Y5NiZn4 (space group P4/mmm)
functional: r2SCAN
bare intraband plasma frequency ħω_p: 3.78 eV
smallest principal Drude plasma energy ħω_p: 3.24 eV
lowest plasmon excitation energy: 12.75 eV
absorptance averaged over the solar spectrum in the opaque limit: 46 %
visible light transmittance of a 10 nm film: 31 %
hyperbolic bandwidth: 0.00 eV

Ca₂Au₅Zn₄ (space group Immm)
functional: r2SCAN
bare intraband plasma frequency ħω_p: 4.70 eV
smallest principal Drude plasma energy ħω_p: 3.55 eV
lowest plasmon excitation energy: 8.56 eV
plasmonic FOM (−Re ε/Im ε) at 633 nm: 1.2
absorptance averaged over the solar spectrum in the opaque limit: 29 %
visible light transmittance of a 10 nm film: 38 %

Ba4Pa3VO12 (space group Im-3m)
functional: r2SCAN
bare intraband plasma frequency ħω_p: 0.64 eV
lowest plasmon excitation energy: 0.27 eV
interband absorption edge: 1.64 eV
width of the transparency window above the plasmon: 1.37 eV
absorptance averaged over the solar spectrum in the opaque limit: 86 %
visible light transmittance of a 10 nm film: 83 %

MgZnAl₄ (space group Pmmm)
functional: r2SCAN
bare intraband plasma frequency ħω_p: 9.83 eV
smallest principal Drude plasma energy ħω_p: 9.03 eV
lowest plasmon excitation energy: 14.59 eV
plasmonic FOM (−Re ε/Im ε) at 633 nm: 1.3
absorptance averaged over the solar spectrum in the opaque limit: 12 %
visible light transmittance of a 10 nm film: 9 %

ScFeNiSi₂ (space group I4̄m2)
functional: r2SCAN
bare intraband plasma frequency ħω_p: 3.02 eV
lowest plasmon excitation energy: 18.49 eV
plasmonic FOM (−Re ε/Im ε) at 633 nm: 0.04
absorptance averaged over the solar spectrum in the opaque limit: 45 %
visible light transmittance of a 10 nm film: 34 %
average interband dielectric loss factor ε″ over the 800–2500 nm band: 39

PdPt₃Ga₂ (space group Pmc2₁)
functional: r2SCAN
bare intraband plasma frequency ħω_p: 4.22 eV
smallest principal Drude plasma energy ħω_p: 3.40 eV
lowest plasmon excitation energy: 20.24 eV
plasmonic FOM (−Re ε/Im ε) at 633 nm: 0.30
absorptance averaged over the solar spectrum in the opaque limit: 39 %
visible light transmittance of a 10 nm film: 24 %

Mg₈AgAl₂ (space group Immm)
functional: r2SCAN
bare intraband plasma frequency ħω_p: 5.47 eV
smallest principal Drude plasma energy ħω_p: 5.12 eV
lowest plasmon excitation energy: 11.60 eV
plasmonic FOM (−Re ε/Im ε) at 633 nm: 0.99
absorptance averaged over the solar spectrum in the opaque limit: 22 %
visible light transmittance of a 10 nm film: 14 %

Mg5ZnIn2 (space group P63/mmc)
functional: r2SCAN
bare intraband plasma frequency ħω_p: 4.79 eV
smallest principal Drude plasma energy ħω_p: 3.96 eV
lowest plasmon excitation energy: 11.25 eV
plasmonic FOM (−Re ε/Im ε) at 633 nm: 0.41
absorptance averaged over the solar spectrum in the opaque limit: 29 %
visible light transmittance of a 10 nm film: 9 %